Calculated properties

1. *SiFI → *SiI + *F on TaSi2(10-12) (Si-terminated): rev-vdW-DF2 (remark: the surface itself rearranges) F-Si distance in the transition state (breaking bond) 2.18 Å, magnitude of the transition state's imaginary frequency (rigid slab) 146 cm-1, net Bader charge on the adsorbate in the transition state -0.73 e, zero-point correction to the forward barrier -0.02 eV